Computed values

nickel tungstate (P21/c) by r2SCAN+U → elastic constant (C46) -54.8 GPa
HP3-silicon disulfide by DFT (r2SCAN) → elastic constant (C11) 59.2 GPa, elastic constant (C12) -2.4 GPa, elastic constant (C13) 29.2 GPa, elastic constant (C33) 55.1 GPa, elastic constant (C44) 36.3 GPa, elastic constant (C66) 17.4 GPa
K2PdS2 (Immm) by DFT (r2SCAN) → elastic constant (C44) 14.4 GPa, elastic constant (C55) 10.4 GPa, elastic constant (C66) 26.2 GPa
TbIrGe (Pnma) by DFT (r2SCAN) → elastic constant (C44) 91.1 GPa, elastic constant (C55) 69.2 GPa, elastic constant (C66) 72.7 GPa